| Compound | Symmetry | Case | Functional | Remark | Result |
|---|---|---|---|---|---|
| InP | - | yttrium atom occupying an indium lattice site (Y$_\text{In}$) | r2SCAN+rVV10 | - | Bader charge of the Y atom (defect charge 0) 1.85 e |
| diamond cubic Si | Fd-3m | N on Si's site next to a vacancy of Si, charge 0, spin 1/2, about Cs symmetry, nucleus: Si with 4 Si at 2.35 to 2.37 Å, 3.82 Å from the atom with the most spin, mean of 2 alike | r2SCAN on HSE06 geometries | - | net spin on the atom (in its Voronoi cell) 0.037 electrons |
| tetragonal (P42/nmc) HfO2 with Si on 6.25% of the cation sites | - | clamped to the polar phase's (001) plane at +3% biaxial strain, in its own lowest orientation, one quasi-random Hf30Si2O64 cell | DFT (LDA) | the same calculation in r2SCAN+rVV10 missed its lab check; the tetragonal cell is distorted, and is tetragonal only on average | energy relative to the monoclinic film 61.2 meV per formula unit |
| a Ge dangling bond (backed by two Ge and one O) near the interface of Al2O3 on Ge(001) | - | 0.2 Å into the Ge from interface 2, the lower (001) face of Ge against Al2O3 | TASK | one site in one model; shallow levels aren't counted | stable charge with the Fermi level at the VBM of Ge 1 e; stable charge with the Fermi level at the CBM of Ge -1 e |
| cubic Cu | Fm$\bar{3}$m, No. 225 | cleavage fracture on a (111) plane decorated with Sc_Cu substitutional defects, 1 Sc per 4 primitive in-plane unit cells (planar density 4.52 × 10¹⁴ cm⁻²), electrically neutral cell, fracture plane between layers initially 2.06 Å apart | r2SCAN+rVV10 on r2SCAN geometries | not checked against measurements | relaxed work of separation (both faces together) 3.03 J/m² |
| hydroxyl-terminated α-Al$_{2}$O$_{3}$(0001), 15.3 bridging OH per nm² | - | reaction O-AlMe(OiPr)* → O-AlMe(OH)* + MeCH=CH2 (alkene elimination; following O-H* + AlMe2(OiPr) → O-AlMe(OiPr)* + CH4; the grafted Al is bonded to one O and one OH of the surface), surface supercell of 1.37 nm² | HSE06-D3(BJ)//r2SCAN+rVV10 | not checked against measurements | activation barrier 2.16 eV; reverse barrier (from the adsorbed products) 1.68 eV |
| the gas-phase dissociative ionization e⁻ + WO2(NH2)2 → WO2(NH2) + NH2⁺ + 2 e⁻ | - | - | r2SCAN-D4//ωB97X-D3(BJ) | not checked against measurements | thermochemical threshold energy at 0 K 15.33 eV |
| the gas-phase dissociative ionization e⁻ + HfO(OH)2 → HfO(OH) + OH⁺ + 2 e⁻ | - | - | ωB97M-V//ωB97X-D3(BJ) | not checked against measurements | thermochemical threshold energy at 0 K 18.20 eV |